First-principles data

first transition state in the aqueous cleavage of the Si-O bond of Si(CH=CH2)(OH)2-OSiH3 (a cluster model of a low-k film or a silane's monolayer) by water, 3 further explicit waters, in pure water, associative path; at this point: Si-O forms and 2 H transfers | ωB97M-V/SMD//B3LYP-D4 | WBI(Si–O_leaving) 0.52 | IAO atomic charge at the Si centre 1.76 e | leaving-oxygen IAO charge -1.04 e | Wiberg bond index (WBI) for the incipient Si–O bond 0.51
second transition state in the aqueous cleavage of the Si-O bond of SiF3-OB(OH)3⁻ (a cluster model of borosilicate glass) by HF with H3O⁺, 3 further explicit waters, etchant at 1 mol/L, its parts already together, associative path; at this point: H transfer | ωB97M-V/SMD//B3LYP-D4 | WBI(Si–O_leaving) 0.62 | IAO atomic charge at the Si centre 2.06 e | leaving-oxygen IAO charge -0.81 e
third intermediate in the aqueous cleavage of the Si-O bond of SiF3-OSiH3 (a cluster model of SiO2) by H2F3⁻, 3 further explicit waters, etchant at 1 mol/L, associative path; at this point: adduct | ωB97M-V/SMD//B3LYP-D4 | WBI(Si–O_leaving) 0.41 | IAO atomic charge at the Si centre 2.00 e | leaving-oxygen IAO charge -0.86 e
first reaction intermediate formed when HCl breaks the Si-O bond of Si(OSiH3)F2-OSiH3 (a model cluster for SiO2) in water, 3 further explicit waters, etchant at 1 mol/L, its parts already together, associative path; at this point: adduct | ωB97M-V/SMD//B3LYP-D4 | WBI(Si–O_leaving) 0.70 | IAO atomic charge at the Si centre 1.98 e | leaving-oxygen IAO charge -1.02 e
TS2 of the aqueous SiF3-OSi(OSiH3)3 + F⁻ reaction (Si–O cleavage, cluster model of SiO2), 3 further explicit waters, etchant at 1 mol/L, associative path; at this point: Si-O forms | ωB97M-V/SMD//B3LYP-D4 | WBI(Si–O_leaving) 0.63 | IAO atomic charge at the Si centre 2.03 e | leaving-oxygen IAO charge -1.00 e | Wiberg bond index (WBI) for the incipient Si–O bond 0.06
second intermediate in the aqueous cleavage of the Si-O bond of Si(NH2)2(OH)-OSiH3 (a cluster model of silicon oxynitride) by HF with H3O⁺, 3 further explicit waters, etchant at 1 mol/L, its parts already together, associative path; at this point: adduct | ωB97M-V/SMD//B3LYP-D4 | WBI(Si–O_leaving) 0.71 | IAO atomic charge at the Si centre 1.91 e | leaving-oxygen IAO charge -1.02 e | bond order (Wiberg) of the new Si–F linkage 0.59
third intermediate in the aqueous cleavage of the Si-O bond of Si(OH)F2-OSiH3 (a cluster model of SiO2) by water, 3 further explicit waters, in pure water, associative path; at this point: adduct | ωB97M-V/SMD//B3LYP-D4 | WBI(Si–O_leaving) 0.40 | IAO atomic charge at the Si centre 1.98 e | leaving-oxygen IAO charge -0.86 e
second transition state in the aqueous cleavage of the Si-O bond of SiF3-OSi(NH2)3 (a cluster model of silicon oxynitride) by HF2⁻, 3 further explicit waters, etchant at 1 mol/L, associative path; at this point: Si-F forms | ωB97M-V/SMD//B3LYP-D4 | WBI(Si–O_leaving) 0.60 | IAO atomic charge at the Si centre 1.99 e | leaving-oxygen IAO charge -1.02 e | Wiberg bond index (WBI) for the incipient Si–F bond 0.07
TS1 for Si-O hydrolysis of Si(OSiH3)3-OH (SiO2 cluster model) in water, 3 further explicit waters, in pure water, associative path; at this point: Si-O forms | ωB97M-V/SMD//B3LYP-D4 | WBI(Si–O_leaving) 0.78 | IAO atomic charge at the Si centre 1.88 e | leaving-oxygen IAO charge -0.91 e | Wiberg bond index (WBI) for the incipient Si–O bond 0.23
initial intermediate in aqueous-phase Si–O bond breaking by NH2O⁻ in the Si(OSiH3)2F–OSiH3 cluster model of SiO2, 3 further explicit waters, etchant at 1 mol/L, associative path; at this point: adduct | ωB97M-V/SMD//B3LYP-D4 | WBI(Si–O_leaving) 0.55 | IAO atomic charge at the Si centre 1.88 e | leaving-oxygen IAO charge -1.01 e
the fourth transition state in the aqueous cleavage of the Si-O bond of Si(OH)F2-OSiH3 (a cluster model of SiO2) by F⁻, 6 further explicit waters, etchant at 1 mol/L, associative path; at this point: H transfer | ωB97M-V/SMD//B3LYP-D4 | WBI(Si–O_leaving) 0.42 | IAO atomic charge at the Si centre 1.92 e | leaving-oxygen IAO charge -0.91 e
second transition state in the aqueous cleavage of the Si-O bond of Si(C3H7)(OH)2-OSiH3 (a cluster model of a low-k film or a silane's monolayer) by water, 3 further explicit waters, in pure water, associative path; at this point: Si-O breaks and 2 H transfers | ωB97M-V/SMD//B3LYP-D4 | WBI(Si–O_leaving) 0.46 | IAO atomic charge at the Si centre 1.77 e | leaving-oxygen IAO charge -1.00 e
second transition state in the aqueous cleavage of the Si-O bond of Si(NH2)2(OH)-OSiH3 (a cluster model of silicon oxynitride) by acid hydrolysis with H3O⁺, 3 further explicit waters, etchant at 1 mol/L, associative path; at this point: H transfer | ωB97M-V/SMD//B3LYP-D4 | WBI(Si–O_leaving) 0.67 | IAO atomic charge at the Si centre 1.82 e | leaving-oxygen IAO charge -1.02 e
second transition state in the aqueous cleavage of the Si-O bond of Si(OH)2-O in the ring Si(OH)2O(SiH2O) (a cluster model of strained SiO2) by F⁻, 3 further explicit waters, etchant at 1 mol/L, associative path; at this point: Si-O breaks | ωB97M-V/SMD//B3LYP-D4 | WBI(Si–O_leaving) 0.27 | IAO atomic charge at the Si centre 1.92 e | leaving-oxygen IAO charge -1.07 e
first transition state in the aqueous cleavage of the Si-O bond of Si(OSiH3)2(SiH3)-OSiH3 (a cluster model of silicon's native oxide) by HF, 3 further explicit waters, etchant at 1 mol/L, associative path; at this point: Si-F forms and 2 H transfers | ωB97M-V/SMD//B3LYP-D4 | WBI(Si–O_leaving) 0.70 | IAO atomic charge at the Si centre 1.50 e | leaving-oxygen IAO charge -1.00 e | Wiberg bond index (WBI) for the incipient Si–F bond 0.28
second transition state in the aqueous cleavage of the Si-O bond of Si(OH)3-OSO2OH (a cluster model of SiO2 in sulfuric acid) by OH⁻, 3 further explicit waters, etchant at 1 mol/L, associative path; at this point: Si-O breaks and 2 H transfers | ωB97M-V/SMD//B3LYP-D4 | WBI(Si–O_leaving) 0.40 | IAO atomic charge at the Si centre 1.86 e | leaving-oxygen IAO charge -0.98 e
intermediate in the aqueous cleavage of the Si-O bond of Si(OSiH3)3-OH (a cluster model of SiO2) by OH⁻, 3 further explicit waters, etchant at 1 mol/L, associative path; at this point: adduct | ωB97M-V/SMD//B3LYP-D4 | WBI(Si–O_leaving) 0.66 | IAO atomic charge at the Si centre 1.84 e | leaving-oxygen IAO charge -0.88 e
first TS in the Si-O bond-breaking reaction of HF2⁻(aq) with the SiO2 model cluster Si(OH)F2-OSiH3, 6 further explicit waters, etchant at 1 mol/L, associative path; at this point: Si-F forms | ωB97M-V/SMD//B3LYP-D4 | WBI(Si–O_leaving) 0.74 | IAO atomic charge at the Si centre 2.01 e | leaving-oxygen IAO charge -1.02 e | Wiberg bond index (WBI) for the incipient Si–F bond 0.17
first transition state in the aqueous cleavage of the Si-O bond of Si(OH)3-OSi(OH)3 (a cluster model of SiO2) by water (helped by acetic acid), 3 further explicit waters, etchant at 1 mol/L, associative path; at this point: Si-O forms and 2 H transfers | ωB97M-V/SMD//B3LYP-D4 | WBI(Si–O_leaving) 0.55 | IAO atomic charge at the Si centre 1.87 e | leaving-oxygen IAO charge -1.04 e | Wiberg bond index (WBI) for the incipient Si–O bond 0.51
second transition state in the aqueous cleavage of the Si-O bond of Si(OSi(OH)3)2F-OSi(OH)3 (a cluster model of SiO2) by acid hydrolysis with H3O⁺, 3 further explicit waters, etchant at 1 mol/L, associative path; at this point: H transfer | ωB97M-V/SMD//B3LYP-D4 | WBI(Si–O_leaving) 0.45 | IAO atomic charge at the Si centre 1.96 e | leaving-oxygen IAO charge -0.90 e
first intermediate in the aqueous cleavage of the Si-O bond of SiF3-OH by H3PO4, 3 further explicit waters, etchant at 1 mol/L, associative path; at this point: adduct | ωB97M-V/SMD//B3LYP-D4 | WBI(Si–O_leaving) 0.68 | IAO atomic charge at the Si centre 2.03 e | leaving-oxygen IAO charge -0.86 e
second intermediate in the aqueous cleavage of the Si-O bond of SiF2-O in the ring SiF2O(SiH2O)2 (a cluster model of strained SiO2) by acid hydrolysis with H3O⁺, 3 further explicit waters, etchant at 1 mol/L, associative path; at this point: adduct | ωB97M-V/SMD//B3LYP-D4 | WBI(Si–O_leaving) 0.31 | IAO atomic charge at the Si centre 2.00 e | leaving-oxygen IAO charge -0.85 e
first TS in the Si-O bond-breaking reaction of HF2⁻(aq) with the SiO2 model cluster Si(OH)3-OSi(OH)3, 3 further explicit waters, etchant at 1 mol/L, associative path; at this point: Si-F forms and H transfer | ωB97M-V/SMD//B3LYP-D4 | WBI(Si–O_leaving) 0.70 | IAO atomic charge at the Si centre 1.92 e | leaving-oxygen IAO charge -1.02 e | Wiberg bond index (WBI) for the incipient Si–F bond 0.22
initial intermediate in aqueous-phase Si–O bond breaking by HF2⁻ in the Si(OSiH3)F2–OSiH3 cluster model of SiO2, 3 further explicit waters, etchant at 1 mol/L, associative path; at this point: adduct | ωB97M-V/SMD//B3LYP-D4 | WBI(Si–O_leaving) 0.67 | IAO atomic charge at the Si centre 1.99 e | leaving-oxygen IAO charge -1.01 e
intermediate in the aqueous cleavage of the Si-O bond of Si(OPO(OH)2)(OSiH3)2-OSiH3 (a cluster model of SiO2) by OH⁻, 3 further explicit waters, etchant at 1 mol/L, associative path; at this point: adduct | ωB97M-V/SMD//B3LYP-D4 | WBI(Si–O_leaving) 0.68 | IAO atomic charge at the Si centre 1.86 e | leaving-oxygen IAO charge -1.01 e
first transition state in the aqueous cleavage of the Si-O bond of Si(OSiH3)2(SiH3)-OSiH3 (a cluster model of silicon's native oxide) by OH⁻, 3 further explicit waters, etchant at 1 mol/L, associative path; at this point: Si-O forms | ωB97M-V/SMD//B3LYP-D4 | WBI(Si–O_leaving) 0.72 | IAO atomic charge at the Si centre 1.50 e | leaving-oxygen IAO charge -1.00 e | Wiberg bond index (WBI) for the incipient Si–O bond 0.14
second transition state in the aqueous cleavage of the Si-O bond of Si-OH at a corner of the cage Si4O6, whose other corners bear H (a cluster model of SiO2) by HF with H3O⁺, 3 further explicit waters, etchant at 1 mol/L, its parts already together, associative path; at this point: H transfer | ωB97M-V/SMD//B3LYP-D4 | WBI(Si–O_leaving) 0.60 | IAO atomic charge at the Si centre 1.92 e | leaving-oxygen IAO charge -0.73 e
TS2 of the aqueous Si(OH)3-OSiH3 + F⁻ reaction (Si–O cleavage, cluster model of SiO2), 6 further explicit waters, etchant at 1 mol/L, associative path; at this point: Si-O breaks | ωB97M-V/SMD//B3LYP-D4 | WBI(Si–O_leaving) 0.24 | IAO atomic charge at the Si centre 1.93 e | leaving-oxygen IAO charge -1.03 e
the first transition state in the aqueous cleavage of the Si-O bond of Si(OSiH3)F2-OSiH3 (a cluster model of SiO2) by HF, 3 further explicit waters, etchant at 1 mol/L, associative path; at this point: Si-F forms and 2 H transfers | ωB97M-V/SMD//B3LYP-D4 | WBI(Si–O_leaving) 0.73 | IAO atomic charge at the Si centre 2.02 e | leaving-oxygen IAO charge -1.01 e | Wiberg bond index (WBI) for the incipient Si–F bond 0.17
the second transition state in the aqueous cleavage of the Si-O bond of Si(NHSiH3)2(OH)-OSiH3 (a cluster model of silicon oxynitride) by HF, 3 further explicit waters, etchant at 1 mol/L, associative path; at this point: H transfer | ωB97M-V/SMD//B3LYP-D4 | WBI(Si–O_leaving) 0.39 | IAO atomic charge at the Si centre 1.82 e | leaving-oxygen IAO charge -0.90 e
the first transition state in the aqueous cleavage of the Si-O bond of Si(OSiH3)(OH)2-OSiH3 (a cluster model of SiO2) by acid hydrolysis with H3O⁺, 3 further explicit waters, etchant at 1 mol/L, associative path; at this point: Si-O forms | ωB97M-V/SMD//B3LYP-D4 | WBI(Si–O_leaving) 0.65 | IAO atomic charge at the Si centre 1.91 e | leaving-oxygen IAO charge -1.03 e | Wiberg bond index (WBI) for the incipient Si–O bond 0.22
second transition state in the aqueous cleavage of the Si-O bond of SiF2-O in the ring SiF2O(SiH2O)2 (a cluster model of strained SiO2) by HF2⁻, 3 further explicit waters, etchant at 1 mol/L, associative path; at this point: Si-O forms and H transfer | ωB97M-V/SMD//B3LYP-D4 | WBI(Si–O_leaving) 0.60 | IAO atomic charge at the Si centre 1.98 e | leaving-oxygen IAO charge -1.00 e | Wiberg bond index (WBI) for the incipient Si–O bond 0.05